Calculated properties

Q: What does r2SCAN+rVV10 give for a free-standing (110) film of 8 cation layers cut from monoclinic (P21/c) ZrO2 (with 2 H2O taken up on each face per 39 Å² cell) (remark: not checked against measurements; sensitive to the arrangement of H)?
A: The magnitude of the difference between its faces' vacuum levels is 0.02 eV and the change in ionisation energy from the bare film (from the bulk band edge, mean of both faces) is -0.23 eV.

Q: What does r²SCAN give for vacant O site near the boundary between non-crystalline SiO2 and non-crystalline InGaZnO4 (1.6 Å into the amorphous SiO2 from interface 1, total charge +2, reaction: H in the O vacancy + H on a nearby anion → the vacancy + H2) (remark: one path at one site in one model; an end point may not be fully relaxed; may include a change elsewhere in the stack; more than one step, with one saddle converged; not checked against measurements)?
A: The reverse barrier is 0.19 eV.

Task: estimate the PBEsol result for a pseudomorphic gold monolayer on ruthenium (0001) (remark: the added element's arrangement is assumed).
Answer: work function 5.16 eV

Q: What does r²SCAN give for a Ga atom (bonded to 6 O; 3.97 Å from the defect) at interstitial H (charge -1; as H on metal; nearest metals In at 1.8 Å, Ga at 2.1 Å, Ga at 3.1 Å, Ga at 3.4 Å and Ga at 3.7 Å) in amorphous In-Ga oxide (In:Ga = 1:2) (remark: such values missed their lab check; a learned potential made the glass; usually not the lowest form at this charge)?
A: The quadrupole coupling C_Q of ⁷¹Ga is 13.2 MHz and the field-gradient asymmetry η is 0.46.

Task: estimate the HSE06 result for Fe_i in gallium(III) nitride (charge +3, spin 5/2, about C3v symmetry, nucleus: Ga with 4 N at 1.93 to 1.99 Å, 3.87 Å from the atom with the most spin, mean of 3 alike).
Answer: quadrupole coupling eQVzz/h of ⁶⁹Ga 12.8 MHz, field-gradient asymmetry η 0.65, net spin on the atom (in its Voronoi cell) 0.001 electrons, net s spin on the atom (in its PAW sphere) -0.001 electrons, net p spin on the atom (in its PAW sphere) 0.001 electrons and net d spin on the atom (in its PAW sphere) 0.001 electrons

Task: estimate the r2SCAN+rVV10//rev-vdW-DF2 result for the reaction SiN(CH3)2* → N(CH3)2* + Si* on Si-terminated CoSi2(111) (remark: the same calculation in rev-vdW-DF2 missed its lab check; the saddle has no imaginary mode on a rigid slab).
Answer: activation barrier from the adsorbed reactant 0.68 eV

Q: What does HISS give for defect complex of Mg_Ga and H near the interface of amorphous Al2O3 on amorphous InGaZnO4 (d_int = 2.3 Å (in a-InGaZnO4, from interface #1)) (remark: one site in one model; includes a wider rearrangement of the stack; not checked against measurements)?
A: The passivation reaction energy (negative if exothermic) exchanging atoms with H2 molecules (Fermi level at mid-gap of amorphous InGaZnO4) is -2.26 eV.

Q: What does harmonic transition-state theory on rev-vdW-DF2 give for I loss from SiF3I* to give SiF3* and I* on the Si-terminated (10-11) facet of hexagonal-phase MoSi2 (remark: this method missed its lab check on barriers; the surface itself rearranges)?
A: The log10 of the backward rate constant in s⁻¹ (300 °C, per site at unit coverages) is -1.4.

Q: What does RPBE + dilute-defect thermodynamics give for Cu3Al [Pmmn] (0.2 at.% excess Al, with the a axis shorter than b) (remark: the same calculation in r2SCAN missed its lab check on diffusion in compounds; a lower path may exist)?
A: The effective activation energy at 300 °C of diffusion by the Al antisite-vacancy pair, formation plus migration (along c) is 1.58 eV, the effective activation energy at 300 °C of diffusion by the Cu antisite-vacancy pair, formation plus migration (along c) is 2.77 eV and the effective activation energy at 300 °C of diffusion by the divacancy, formation plus migration (along c) is 3.03 eV.

Q: What does rev-vdW-DF2 give for the reaction BHI2* → BHI* + I* on Mo(321) (remark: not checked against measurements)?
A: The reaction energy (each species adsorbed separately) is -3.20 eV.

Task: estimate the r²SCAN result for antipolar orthorhombic (Pbca) Hf0.5Zr0.5O2 with Si on 3.12% of the cation sites (stress-free, one quasi-random Zr16Hf15SiO64 cell) (remark: not checked against measurements).
Answer: energy relative to the polar Pca21 phase 3.1 meV per formula unit

Q: What does r2SCAN+rVV10 give for the reaction pyrrole → NC4H4* + H* (by N-H scission, opening one of the surface's Si-O bonds) on model SiOCH: methylated a-SiO2, 2.8 Si-CH3 nm⁻², 1.4 OH nm⁻² (supercell area of 1.45 nm²) (remark: this method missed its lab check on barriers; one patch of a glass that a learned potential made; the slab may have a lower form)?
A: The activation barrier (from the adsorbed state) is 2.12 eV and the transition-state energy (relative to the separated reactants) is 1.43 eV.

Task: estimate the r2SCAN+rVV10 result for polar orthorhombic (Pca21) ZrO2 with Ti on 12.5% of the cation sites ((111) film at +2% biaxial strain, one quasi-random Zr28Ti4O64 cell, single domain, axis 1 the long one and 3 along the polarization as counted from fluorite) (remark: the polar phase is strongly distorted).
Answer: clamped-ion piezoelectric constant e33 0.55 C/m², internal-strain part of the piezoelectric constant e33 -3.50 C/m² and clamped-ion elastic constant C33 425 GPa

Q: What does HSE06 + Boltzmann transport with a constant mean free path give for Pt2Mo-type Ni2V [Immm] (r2SCAN-relaxed structure, a < b < c) (remark: the same calculation in r2SCAN missed its lab check; a component's sign depends on the scattering that is assumed; so anisotropic that a polycrystal's value can lie far from the mean)?
A: The ordinary weak-field Hall coefficient at 295 K (negative if electron-like) (field along a) is 0.400 ×10⁻¹⁰ m³/C, the ordinary weak-field Hall coefficient at 295 K (negative if electron-like) (field along b) is -0.297 ×10⁻¹⁰ m³/C, the ordinary weak-field Hall coefficient at 295 K (negative if electron-like) (field along c) is 0.577 ×10⁻¹⁰ m³/C and the ordinary weak-field Hall coefficient at 295 K (negative if electron-like) (averaged over directions) is 0.227 ×10⁻¹⁰ m³/C.

Q: What does B2GP-PLYP-D3(BJ)//ωB97X-D3(BJ) give for gaseous Mo(EtCp)⁺ (triplet, rearranged, cation of: (ethylcyclopentadienyl)molybdenum)?
A: The electronic energy of the quintet relative to the triplet is 0.32 eV.

Q: What does PBEsol give for InHfCu2 [Fm-3m] (remark: not checked against measurements)?
A: The ballistic conductance per area (across the (001) plane) is 0.572 ×10¹⁵ S/m², the ballistic conductance per area (across the (110) plane) is 0.605 ×10¹⁵ S/m², the ballistic conductance per area (across the (111) plane) is 0.641 ×10¹⁵ S/m² and the ballistic conductance per area (mean over all planes) is 0.609 ×10¹⁵ S/m².